Crystal  Symmetry  Theory  Result  measured
CuBrCl4  #15  r2SCAN+rVV10  conduction-band effective mass at 4° from the a axis 3.6 m0; electron effective mass at 4° from the normal to the ab plane 22 m0  -
Tl4La3NpS8  R-3m  r2SCAN+rVV10  electron effective mass in the ab plane 1.7 m0; c-axis electron effective mass 2.3 m0  -
PuHCl3  #2  r2SCAN+rVV10  conduction-band effective mass at 4° from the a axis 8.3 m0  -
FeMo2S4  C2/c  DFT-r2SCAN  electron effective mass me* along the b direction 2.3 m0; electron effective mass at 16° from the normal to the ab plane 2.7 m0; conduction-band effective mass at 16° from the a axis 4.9 m0  -
K7(O2)6Cl  #148  DFT-r2SCAN  electron effective mass in the ab plane 21 m0; c-axis electron effective mass 8.7 m0  -
K3CmSi2O7  #194  DFT-r2SCAN  electron effective mass in the ab plane 0.60 m0; c-axis electron effective mass 0.52 m0  -
K3Bi3US8  #166  r2SCAN+rVV10  electron effective mass in the ab plane 6.4 m0; c-axis electron effective mass 22 m0  -
beta-Mg2P2O7  C2/m  DFT-r2SCAN  electron effective mass along the a axis 0.46 m0; electron effective mass me* along the b direction 0.47 m0; electron effective mass perpendicular to the ab plane 0.51 m0  -
DyHfF7  P21  DFT-r2SCAN  electron effective mass me* along the b direction 1.6 m0; electron effective mass along the a axis 1.7 m0; electron effective mass perpendicular to the ab plane 41 m0  -
NaZnMoF6  #163  r2SCAN+U  electron effective mass in the ab plane 0.61 m0; c-axis electron effective mass 0.70 m0  -
Ni4AmO8  #12  r2SCAN+U  electron effective mass at 5° from the normal to the ab plane 2.5 m0; electron effective mass me* along the b direction 2.8 m0; conduction-band effective mass at 5° from the a axis 3.0 m0  -
NdTm3S6  #11  DFT-r2SCAN  electron effective mass me* along the b direction 0.40 m0; electron effective mass at 17° from the normal to the ab plane 0.89 m0; conduction-band effective mass at 17° from the a axis 1.4 m0  -
Pr2Mn2O3Se2  #139  DFT-r2SCAN  electron effective mass in the ab plane 0.65 m0; c-axis electron effective mass 2.3 m0  -
TlPb2Br5  #140  r2SCAN+rVV10  electron effective mass in the ab plane 0.50 m0; c-axis electron effective mass 4.5 m0  -
Ba3YRu2O9  #194  DFT-r2SCAN  electron effective mass in the ab plane 6.6 m0  -
Ni2FeTi3(PO4)6  #146  r2SCAN+U  c-axis electron effective mass 21 m0  -
Cs2Ac2Ti3O10  #139  DFT-r2SCAN  electron effective mass in the ab plane 0.48 m0  -
CaYInBr6  #163  r2SCAN+rVV10  electron effective mass in the ab plane 1.6 m0; c-axis electron effective mass 1.0 m0  -
NpCl4  C2/m  r2SCAN+rVV10  electron effective mass me* along the b direction 4.9 m0; conduction-band effective mass at 3° from the a axis 9.8 m0  -
K3La2ScSe6  C2/m  r2SCAN+rVV10  electron effective mass me* along the b direction 0.65 m0; conduction-band effective mass 10° off the bc-plane normal 0.73 m0; effective electron mass at 10° to the c direction 0.95 m0  -
KSi2P3  #15  DFT-r2SCAN  electron effective mass me* along the b direction 0.23 m0; electron effective mass along the a axis 0.23 m0; electron effective mass perpendicular to the ab plane 18 m0  -
K4H2S  #141  r2SCAN+rVV10  electron effective mass in the ab plane 1.4 m0; c-axis electron effective mass 8.9 m0  -
FeSO3  Pnma  r2SCAN+U  c-axis electron effective mass 4.1 m0; electron effective mass me* along the b direction 5.4 m0; electron effective mass along the a axis 12 m0  -
C19H18O2  Cc  r2SCAN+rVV10  c-axis electron effective mass 4.5 m0; conduction-band effective mass along the bc-plane normal 22 m0; electron effective mass me* along the b direction 28 m0  -
LaCoH6  #166  DFT-r2SCAN  electron effective mass in the ab plane 0.74 m0; c-axis electron effective mass 0.82 m0  -
CsLiPtCl6  #149  r2SCAN+rVV10  electron effective mass in the ab plane 7.5 m0; c-axis electron effective mass 9.6 m0  -
Mn2SnS6  #12  r2SCAN+rVV10  electron effective mass me* along the b direction 0.73 m0; conduction-band effective mass along the bc-plane normal 4.1 m0; c-axis electron effective mass 6.9 m0  -
BaPuBr6  #148  r2SCAN+rVV10  electron effective mass in the ab plane 24 m0; c-axis electron effective mass 8.9 m0  -
Ba3Sr3As2P4  P-62m  r2SCAN+rVV10  electron effective mass in the ab plane 4.2 m0; c-axis electron effective mass 0.16 m0  -
NaBaVO4  #63  DFT-r2SCAN  electron effective mass along the a axis 1.4 m0; c-axis electron effective mass 2.6 m0; electron effective mass me* along the b direction 2.9 m0  -
SiO2  #12  DFT-r2SCAN  effective electron mass at 6° to the c direction 0.66 m0; electron effective mass me* along the b direction 0.67 m0; conduction-band effective mass 6° off the bc-plane normal 0.74 m0  SiO2 (amorphous): electron mass = 0.5 m_e (film, tunnelling effective mass, thermally grown thin oxide, Fowler-Nordheim tunnelling)
K3ZnMn2F9  #164  r2SCAN+U  electron effective mass in the ab plane 0.51 m0; c-axis electron effective mass 0.53 m0  -